Compound	Space group	Case	Theory	Result
Ti2Ge	P63/mmc	start: r²SCAN	G0W0@r2SCAN	G0W0 quasiparticle lifetime of electrons 2 eV above the Fermi level 4.6 fs; G0W0 electron inelastic mean free path at 2 eV 1.0 nm; inelastic lifetime τ of 2 eV holes in the G0W0 approximation 4.9 fs; inelastic mean free path (IMFP) of 2 eV holes from G₀W₀ 1.3 nm; G0W0 electron inelastic mean free path at 5 eV 0.4 nm
testibiopalladite (PdSbTe)	-	-	G0W0@r2SCAN	G0W0 quasiparticle lifetime of electrons 2 eV above the Fermi level 7.1 fs; G0W0 electron inelastic mean free path at 2 eV 2.1 nm; G0W0 electron inelastic mean free path at 5 eV 1.4 nm; inelastic lifetime τ of 2 eV holes in the G0W0 approximation 9.6 fs; inelastic mean free path (IMFP) of 2 eV holes from G₀W₀ 3.11 nm
Li3MgGe	R3m, no. 160	-	G0W0@r2SCAN	G0W0 quasiparticle lifetime of electrons 2 eV above the Fermi level 8.2 fs; G0W0 electron inelastic mean free path at 2 eV 5.8 nm; G0W0 electron inelastic mean free path at 5 eV 1.5 nm; inelastic lifetime τ of 2 eV holes in the G0W0 approximation 6.2 fs; inelastic mean free path (IMFP) of 2 eV holes from G₀W₀ 3.2 nm
CaBeP	P6_3/mmc, no. 194	-	G0W0@r2SCAN	G0W0 quasiparticle lifetime of electrons 2 eV above the Fermi level 3.9 fs; G0W0 electron inelastic mean free path at 2 eV 2.2 nm; G0W0 electron inelastic mean free path at 5 eV 0.7 nm
BiIn4Te3	I4/mmm	-	G0W0@r2SCAN	G0W0 quasiparticle lifetime of electrons 2 eV above the Fermi level 14.0 fs; G0W0 electron inelastic mean free path at 2 eV 10.4 nm; G0W0 electron inelastic mean free path at 5 eV 2.6 nm; inelastic lifetime τ of 2 eV holes in the G0W0 approximation 8.5 fs; inelastic mean free path (IMFP) of 2 eV holes from G₀W₀ 5.4 nm
Co8Ge	I4/mmm, no. 139	-	G0W0@r2SCAN	G0W0 quasiparticle lifetime of electrons 2 eV above the Fermi level 2.42 fs; G0W0 electron inelastic mean free path at 2 eV 1.4 nm; G0W0 electron inelastic mean free path at 5 eV 1.2 nm; inelastic lifetime τ of 2 eV holes in the G0W0 approximation 4.5 fs; inelastic mean free path (IMFP) of 2 eV holes from G₀W₀ 0.6 nm
Ta2B	I4/mcm	-	G0W0@r2SCAN	G0W0 quasiparticle lifetime of electrons 2 eV above the Fermi level 10.4 fs; G0W0 electron inelastic mean free path at 2 eV 6.7 nm; G0W0 electron inelastic mean free path at 5 eV 1.1 nm; inelastic lifetime τ of 2 eV holes in the G0W0 approximation 9.3 fs; inelastic mean free path (IMFP) of 2 eV holes from G₀W₀ 2.3 nm
CsPd4Sb12	Im-3, no. 204	-	G0W0@r2SCAN	G0W0 quasiparticle lifetime of electrons 2 eV above the Fermi level 7.1 fs; G0W0 electron inelastic mean free path at 2 eV 3.1 nm; G0W0 electron inelastic mean free path at 5 eV 1.4 nm; inelastic lifetime τ of 2 eV holes in the G0W0 approximation 11.5 fs; inelastic mean free path (IMFP) of 2 eV holes from G₀W₀ 3.2 nm
SrOsSi	P4/nmm, no. 129	-	G0W0@r2SCAN	G0W0 quasiparticle lifetime of electrons 2 eV above the Fermi level 4.0 fs; G0W0 electron inelastic mean free path at 2 eV 1.6 nm; G0W0 electron inelastic mean free path at 5 eV 0.6 nm; inelastic lifetime τ of 2 eV holes in the G0W0 approximation 3.4 fs; inelastic mean free path (IMFP) of 2 eV holes from G₀W₀ 1.02 nm
Ta2Si	I4/mcm, no. 140	-	G0W0@r2SCAN	G0W0 quasiparticle lifetime of electrons 2 eV above the Fermi level 7.1 fs; G0W0 electron inelastic mean free path at 2 eV 3.9 nm; G0W0 electron inelastic mean free path at 5 eV 0.6 nm; inelastic lifetime τ of 2 eV holes in the G0W0 approximation 7.3 fs; inelastic mean free path (IMFP) of 2 eV holes from G₀W₀ 2.1 nm
VPt3	Pm-3m, no. 221	start: r²SCAN	G0W0@r2SCAN	G0W0 quasiparticle lifetime of electrons 2 eV above the Fermi level 3.1 fs; G0W0 electron inelastic mean free path at 2 eV 1.1 nm; inelastic lifetime τ of 2 eV holes in the G0W0 approximation 4.9 fs; inelastic mean free path (IMFP) of 2 eV holes from G₀W₀ 2.1 nm; G0W0 electron inelastic mean free path at 5 eV 1.1 nm; λ_maj/λ_min for electrons at 2 eV (G0W0) 3.1
Ir3Au2	R-3m, no. 166	start: r²SCAN	G0W0@r2SCAN	G0W0 quasiparticle lifetime of electrons 2 eV above the Fermi level 4.0 fs; G0W0 electron inelastic mean free path at 2 eV 4.3 nm; inelastic lifetime τ of 2 eV holes in the G0W0 approximation 3.7 fs; inelastic mean free path (IMFP) of 2 eV holes from G₀W₀ 1.7 nm; G0W0 electron inelastic mean free path at 5 eV 2.41 nm